elementary step AlH(CH3)F* → AlH(CH3)* + F* at the Al/Rh-terminated (110) surface of RhAl by harmonic transition-state theory on rev-vdW-DF2 (remark: this method missed its lab check on barriers; a bond is so stretched that an adsorbate may be little more than its pieces; the saddle has no imaginary mode on a rigid slab) => lg(k_rev/s⁻¹) at 300 °C, site-normalised, unit coverages 10.3
addition channel of the gas-phase WO2Cl2 + NH3 reaction leading to WO(NH2)(OH)Cl2 by ωB97M-V//ωB97X-D3(BJ) => Eckart tunnelling correction κ for the highest-energy TS at 100 °C 4, Eckart tunnelling correction κ for the highest-energy TS at 200 °C 2.2, Eckart tunnelling correction κ for the highest-energy TS at 300 °C 1.7, Eckart tunnelling correction κ for the highest-energy TS at 400 °C 1.5
α-Al2O3 (R-3c), interstitial O, charge -2, C2 symmetry by PBEsol at r2SCAN's lattice => mean bond length d_O–Al from the defect O to its 3 nearest Al atoms (80-atom host supercell, 1×1×1 k-mesh) 1.880 Å
Si (Fd-3m), in shear on (110) along [001], other stresses relaxed by DFT-r2SCAN => lowest phonon frequency at 28% shear strain (small-supercell wavevectors, translational modes excluded, negative if imaginary) 3.26 THz
β-Si3N4 (P6_3/m, no. 176), nearest-neighbor Ge_Si–C_N pair, charge 0, spin 1/2, on the N site with 3 Si at a mean 1.73 Å, about Cs symmetry, nucleus: Ge with 3 N at 1.82 Å and 1 C at 1.86 Å, part of the defect, 1.86 Å from the atom with the most spin by DD-PBE0 on HSE06 geometries => ⁷³Ge NQCC (eQV_zz/h) 40.0 MHz, net spin within the atom's Voronoi cell 0.008 electrons
wurtzite GaN doped with 25% Fe on the cation sites, zero pressure, one Ga36Fe12N48 SQS by DFT-r2SCAN (remark: not checked against measurements; an electronic state is unsure) => unit-cell edge length a 3.201 Å, c-axis length 5.194 Å
methylated amorphous SiO2 with 2.8 Si-CH3/nm² and 1.4 OH/nm² (model of SiOCH), MoCl5 adsorbed, surface cell area 1.45 nm² by r2SCAN+rVV10 (remark: one patch of a glass that a learned potential made; the slab may have a lower form) => adsorption-induced change in cell dipole moment, positive with the positive end outward -0.40 e Å, zero-point energy (ZPE) contribution to the adsorption energy 0.03 eV, entropy change upon adsorption within the harmonic approximation, T = 250 °C, p = 1 bar -183 J/(mol K)
HfSiO4 (I4_1/amd, no. 141), N_O, charge state 0, Cs symmetry by DFT-r2SCAN => d(N–Si) at the defect 1.706 Å, net spin magnetic moment 1 Bohr magnetons
MgO, Mn_Mg, charge-neutral, N↑ − N↓ = 5 by HSE06 (partly with r2SCAN force constants) + T-matrix and Boltzmann transport (remark: the same calculation in r2SCAN missed its lab check; leaves out scattering by the defect's spin or reorientation) => n_defect for a 10% reduction in κL at 300 K 5.7e+19 cm^-3
elementary step Mo(NH3)Cl* → Mo(HCl)(NH2)* on β-Mo2N(001) with Mo/N termination by harmonic transition-state theory on rev-vdW-DF2 (remark: this method missed its lab check on barriers; only an estimate, as no saddle converged) => log10 kf(200 °C) in s⁻¹ -6.6, log10 kf(300 °C) in s⁻¹ -3.0, log10 kf(400 °C) in s⁻¹ -0.5, lg(k_rev/s⁻¹) at 300 °C 10.0
gaseous CH2CCHC(CH2)OH, at 10 Pa with 100 Pa N2 as the bath gas by unimolecular rate theory on PBE0-D3(BJ) (remark: the same calculation in ωB97M-V missed its lab check on main-group rates; faster routes may be missing) => log10 k_uni (k_uni in s⁻¹, summed over all one-step decomposition channels) at 100 °C -27.0, log10 k_uni (k_uni in s⁻¹, summed over all one-step decomposition channels) at 200 °C -18.5, log10 k_uni (k_uni in s⁻¹, summed over all one-step decomposition channels) at 300 °C -12.8, log10 k_uni (k_uni in s⁻¹, summed over all one-step decomposition channels) at 400 °C -8.7, temperature at which the overall one-step unimolecular dissociation rate reaches 0.01 s⁻¹ 640 °C
NbC (Fm-3m, no. 225), aluminum diffusing by the vacancy mechanism, substitutional on the C site, paired with V_C by DFT-r2SCAN (remark: not checked against measurements; activation energies built on it missed their lab check) => Em (3D) 1.97 eV, maximum saddle-point energy of the dopant-moving jumps, with the lowest dopant–vacancy pair as zero 1.55 eV
amorphous oxide of Ga and Zn in the atomic ratio 2:1, Ga atom (bonded to 5 O; to 4 O without the defect; 3.83 Å from the defect) at an O vacancy holding one H (charge +1; as H on metal; the missing O was bonded to 2 Ga and 1 Zn; nearest metals Ga at 1.8 Å, Zn at 2.0 Å, Ga at 2.5 Å, Zn at 3.1 Å and Ga at 3.3 Å) by LAK on r2SCAN geometries (remark: such values missed their lab check; a learned potential made the glass) => ⁷¹Ga quadrupole coupling constant (C_Q) -13.4 MHz
clean Si0.25Ge0.75(001)-2×1, gain peak (mostly the Si-H stretch of SiH3 bonded to Si) in the infrared difference spectrum (after less before, reacting groups only, field normal to the surface, 20 cm-1 line width) of the step SiH4(g) → SiH3* + H* (at the two atoms of one dimer (bare Si and bare Si)), 2.5 nm² cell by r2SCAN+rVV10 (remark: not checked against measurements; this method's intensities are noisy on Si and Ge, and weak ones by twofold or more; the product may have lower forms) => integrated absorption intensity A gained per cell, as for one IR line of equal height 21 km/mol
insertion reaction RhCl(PF3)2 + SiH2 → Rh(SiH2Cl)(PF3)2 in the gas phase by r2SCAN-D4//ωB97X-D3(BJ) (remark: the same calculation in ωB97M-V missed its lab check on activation energies) => singlet TS enthalpy relative to isolated reactants (T = 298 K) -212.2 kJ/mol
amorphous SiO2 between Ru(0001) electrodes with 1.1 more O per nm², O atom (bonded to 1 Si at 1.58 Å and 1 Ru at 2.00 Å with an angle of 119°; 2.0 Å into the amorphous SiO2 from the electrode's outer plane) in a stack by DFT-r2SCAN (remark: one small model of the interface) => q_Bader(O) in the ground state -1.43 e, screening charge (electrons gained) on the core-hole atom in bands within roughly 1 eV of EF -0.02